DFT results

| Compound | Symmetry | Theory | Theoretical band gap [eV] | experiment |
|---|---|---|---|---|
| Cu$_2$Ga$_2$TeSe$_3$ | C2 | HSE06 hybrid DFT | 1.33 | - |
| wurtzite-stannite CZTS | - | r2SCANh | 1.13 | - |
| Ag$_2$CdGeS$_4$ | Pc | HSE06 hybrid DFT | 2.05 | Ag2CdGeS4 (orthorhombic, Pna2_1, Pna21): band gap = 2.32 eV |
| 1T-Li$_2$MnO$_2$ | - | HSE06 hybrid DFT | 4.34 | - |